Pm-3m TmAu (111) on top of Fm-3m RbH (100) | r2SCAN+rVV10 | shortest distance across: 2.22 Å | interface dipole: 2.29 eV